Simulation summary

BaMgCu2Si2 (P-3m1) was studied in r2SCAN meta-GGA, where its optical reflectivity R at 450 nm equals 44 %, its optical reflectivity R at 550 nm equals 37 %, its optical reflectivity R at 633 nm equals 35 % and its optical reflectivity R at 650 nm equals 35 %.
Within HSE06 hybrid DFT, ThK2F6 (P-62m) is found to have a theoretical minimum direct band gap of 8.98 eV, a theoretical band gap with SOC of 8.80 eV and a theoretical direct gap Eg,dir with spin-orbit coupling included of 8.90 eV.
Co2Mn (I4/mmm) was studied in r2SCAN meta-GGA, where its EFG Vzz (Mn) equals 0.20 ×10²¹ V/m², its electric field gradient asymmetry η at the manganese nucleus equals 0.00, its magnitude of the Mn quadrupole coupling constant equals 1.58 MHz, its highest-frequency Mn NQR line equals 0.473 MHz, its EFG Vzz (Co) equals -1.21 ×10²¹ V/m² and its electric field gradient asymmetry η at the cobalt nucleus equals 0.00.
Ba2N (R-3m) was studied in r2SCAN+rVV10, where its EFG Vzz (Ba) equals -7.98 ×10²¹ V/m², its electric field gradient asymmetry η at the barium nucleus equals 0.00, its magnitude of the Ba quadrupole coupling constant equals 45.6 MHz, its highest-frequency Ba NQR line equals 22.8 MHz, its EFG Vzz (N) equals 0.39 ×10²¹ V/m² and its electric field gradient asymmetry η at the nitrogen nucleus equals 0.00.
Within r2SCAN+SOC, Ni4Co5 (I4/mmm) is found to have a local orbital moment on Ni for spin quantisation along the c axis of 0.041 Bohr magnetons and a Ni orbital moment for magnetization along the a axis of 0.041 Bohr magnetons.
Within r2SCAN shifted to the HSE06 gap, TiHo4O4Se4 (C2/m) is found to have a refractive index in the long-wavelength limit of 2.71, a high-frequency dielectric constant ε∞ of 7.37, a real refractive index (589 nm) of 2.38, a birefringence in the long-wavelength limit of 0.665, an optical birefringence at 589 nm of 0.694 and a lowest photon energy with direct absorption coefficient α_dir ≥ 1 μm⁻¹ of 1.22 eV.
Y2Pt9Bi (P4/mmm) was studied in r2SCAN meta-GGA, where its mean atomic volume equals 17.3 Å³ per atom.
Within r2SCAN meta-GGA, Sn4FeMg (I4/mcm) is found to have a Fe 3d projected DOS at the Fermi level (states/eV per Fe atom) of 0.48, a Sn 5s projected DOS at the Fermi level (states/eV per Sn atom) of 0.044 and a Sn 5p projected DOS at the Fermi level (states/eV per Sn atom) of 0.19.
ordered Cu4Te0.5S2.5 (F-43m) was studied in r2SCAN meta-GGA, where its shear modulus μ equals 27.4 GPa, its Young modulus equals 74.4 GPa, its Poisson coefficient equals 0.36, its volumetric mass density equals 5.49 g/cm^3, its bulk modulus B equals 88.7 GPa and its universal anisotropy index A^U equals 0.47.
Cd2GeO4 (Fddd) was studied in r2SCAN shifted to the HSE06 gap, where its refractive index at 589 nm for light polarized along a equals 2.00, its refractive index for 589 nm light polarised parallel to the b-axis equals 1.99 and its refractive index at 589 nm for light polarized along c equals 2.02.
PdTh6Sb2 (P-62m) was studied in r2SCAN+rVV10, where its E_f equals -0.67 eV atom⁻¹.
Within r2SCAN meta-GGA, AlSr4Ge3 (Pmm2) is found to have an optical reflectivity R at 450 nm of 43 %, an optical reflectivity R at 550 nm of 42 %, an optical reflectivity R at 633 nm of 37 % and an optical reflectivity R at 650 nm of 37 %.
IrFe2Zr6 (Immm) was studied in r2SCAN meta-GGA, where its Zr 4d PDOS per atom integrated over occupied states equals 3.1, its occupied Zr 4d band centre relative to EF equals -1.98 eV, its Fe 3d PDOS per atom integrated over occupied states equals 6.9, its occupied Fe 3d band centre relative to EF equals -1.96 eV, its Ir 5d PDOS per atom integrated over occupied states equals 7.9 and its occupied Ir 5d band centre relative to EF equals -3.23 eV.
AuRb4Sb (C2/c) was studied in r2SCAN meta-GGA, where its Sb 5p PDOS per atom integrated over occupied states equals 4.7 and its VBM-referenced center of mass of the occupied Sb 5p partial DOS equals -0.37 eV.
Within r2SCAN shifted to the HSE06 gap, PtCuAg2O4 (P2/m) is found to have a refractive index n for 589 nm light polarised normal to (001) of 2.62, a refractive index for 589 nm light polarised parallel to the b-axis of 3.12 and a refractive index at 589 nm for light polarized along a of 3.30.
Within r2SCAN meta-GGA, Zn2Y3 (P4/mbm) is found to have a Fermi-level density of states of 0.51 per eV per atom.